First-principles data

Within PBEsol, coherently strained Mo on Pd(110) (remark: the same calculation in r2SCAN+rVV10 missed its lab check on wetting) is found to have an energy per atom to add monolayer 1 from the unstrained bulk metal (negative if it wets) of 0.76 eV, an energy per atom to add monolayer 2 from the unstrained bulk metal of 0.05 eV, an energy per atom to add monolayer 3 from the unstrained bulk metal of 0.37 eV, a change in surface energy from the first monolayer, against the bulk metal of 1.15 J/m², a binding energy per atom of the first monolayer against free atoms (positive if bound) of 6.36 eV and an energy per atom to bury the first monolayer under the substrate's top layer of -0.99 eV. coherently strained Au on Fe(100) was studied in RPBE (remark: the same calculation in r2SCAN+rVV10 missed its lab check on wetting), where its energy per atom to add monolayer 1 from the unstrained bulk metal (negative if it wets) equals -0.66 eV, its energy per atom to add monolayer 2 from the unstrained bulk metal equals 0.00 eV, its energy per atom to add monolayer 3 from the unstrained bulk metal equals 0.04 eV, its change in surface energy from the first monolayer, against the bulk metal equals -1.30 J/m², its binding energy per atom of the first monolayer against free atoms (positive if bound) equals 3.12 eV and its energy per atom to bury the first monolayer under the substrate's top layer equals 1.11 eV. V grown pseudomorphically on fcc Co(100) was studied in rev-vdW-DF2 (remark: the same calculation in r2SCAN+rVV10 missed its lab check on wetting), where its energy per atom to add monolayer 1 from the unstrained bulk metal (negative if it wets) equals 0.09 eV, its energy per atom to add monolayer 2 from the unstrained bulk metal equals -0.15 eV, its energy per atom to add monolayer 3 from the unstrained bulk metal equals 0.14 eV, its change in surface energy from the first monolayer, against the bulk metal equals 0.24 J/m² and its energy per atom to bury the first monolayer under the substrate's top layer equals -0.27 eV. pseudomorphic Mg/TiN(111) with 1.0 ML of O substituting for the next N layer was studied in rev-vdW-DF2 (remark: the same calculation in r2SCAN+rVV10 missed its lab check on wetting; an idealized termination), where its energy per atom to add monolayer 1 from the unstrained bulk metal (negative if it wets) equals -0.31 eV, its energy per atom to add monolayer 2 from the unstrained bulk metal equals -0.04 eV, its energy per atom to add monolayer 3 from the unstrained bulk metal equals 0.05 eV, its change in surface energy from the first monolayer, against the bulk metal equals -0.64 J/m² and its binding energy per atom of the first monolayer against free atoms (positive if bound) equals 1.68 eV.